Calculated properties

crystal & symmetry & system & method & remark & result \\
\hline
NaSbZn & P4/nmm & (100) slab, film 11.0 angstroms in thickness & r2SCAN meta-GGA & - & electron affinity 3.48 eV \\
MgCu2SnTe4 & I-4 & - & DFT (PBE) & - & cell parameter a 6.261 angstrom; c-axis lattice parameter 12.53 angstrom \\
ordered In₀.₄Ga₀.₆N & R3m & neutral antisite Ga on the In sublattice (site 1 of 2), 30 atoms per supercell, pure elements as reference & RPBE & doubtful: it includes the strain energy of another functional's geometry & defect formation energy -1.75 eV \\
Al₈Co₄Hf & C2/m & neutral Co vacancy, 26 atoms per supercell, pure elements as reference & WC & doubtful: it includes the strain energy of another functional's geometry & defect formation energy 1.85 eV \\
Ti3MoSi2C6 & C2 & - & PET-OMAD-S (machine-learned potential) & - & Hill-averaged shear modulus GH 61.13 GPa; polycrystalline Young's modulus (Hill) 165.4 GPa; Hill-averaged Poisson ratio 0.353; polycrystalline P-wave velocity 7.962 km/s; polycrystalline shear wave velocity 3.799 km/s; Debye temperature from elastic wave velocities 555.4 K \\
karrooite (MgO₅Ti₂) & Cmcm & (001) slab, film 5.1 angstroms in thickness & DFT (PBE) & - & electron affinity 3.29 eV \\
ordered HfS₁.₅Se₀.₅ & Cm & - & r2SCAN+D3(BJ) & doubtful & hole effective mass mh* harmonically averaged over directions 0.346 mₑ \\
C₂NbSiTa₂ & I4mm & (110) slab, film 6.6 angstroms in thickness & DFT (PBE) & - & WF 4.35 eV \\